Q: What does DD-PBE0 on HSE06 geometries give for a Hf–S defect pair (Hf<sub>Al</sub>–S<sub>N</sub>) in Al1 N1 (charge 0, spin 1, about C3v symmetry, nucleus: S with 3 Al at 2.19 Å and 1 Hf at 2.40 Å, part of the defect, 2.4 Å from the atom with the most spin) (remark: the isotropic part lacks core polarization)?
A: The isotropic hyperfine parameter a for ³³S is -13.7 MHz and the ³³S anisotropic hf interaction constant b (A<sub>parallel</sub> = a<sub>iso</sub> + 2b) is -0.61 MHz.

Task: estimate the DFT-HSE06 result for a S–vacancy defect pair (S<sub>N</sub>–V<sub>N</sub>) in Ga1 N1 (charge +1, spin 1/2, about C1 symmetry, nucleus: S with 4 Ga at 2.26 to 2.34 Å, part of the defect, 3.61 Å from the atom with the most spin) (remark: the isotropic part lacks core polarization).
Answer: isotropic hyperfine parameter a for ³³S -1.05 MHz and ³³S anisotropic hf interaction constant b (A<sub>parallel</sub> = a<sub>iso</sub> + 2b) -0.30 MHz

Q: What does r2SCAN on HSE06 geometries give for an In–S defect pair (In<sub>Hf</sub>–S<sub>O</sub>) in monoclinic HfO<sub>2</sub> (charge 0, spin 1/2, on the O site with 3 Hf at a mean 2.08 Å, about C1 symmetry, nucleus: S with 1 In at 2.36 Å, 2 O at 2.36 to 2.62 Å and 3 Hf at 2.46 to 2.84 Å, part of the defect and with the most spin) (remark: this charge is never the stable one; the isotropic part lacks core polarization)?
A: The isotropic hyperfine parameter a for ³³S is 55.9 MHz and the ³³S anisotropic hf interaction constant b (A<sub>parallel</sub> = a<sub>iso</sub> + 2b) is 48.7 MHz.